Within LDA, the (11-20) surface of PtCoO2 (R-3m) (4.2 Å film) is found to have a magnetization M of 0.3 μ_B/atom. Sc4Pd3PtSb4 (P-43m) was studied in r²SCAN, where its Voigt–Reuss–Hill shear modulus equals 52.93 GPa, its isotropic Young's modulus in the Voigt–Reuss–Hill (VRH) scheme equals 137.2 GPa, its highest Γ-point phonon frequency of the simulation cell equals 245.2 1/cm, its ΔH_mix relative to ScPdSb (F-43m) and ScPtSb (F-43m) equals 1.865 meV/atom, its ν (Hill average) equals 0.296 and its v_L (polycrystal) equals 4.876 km/s.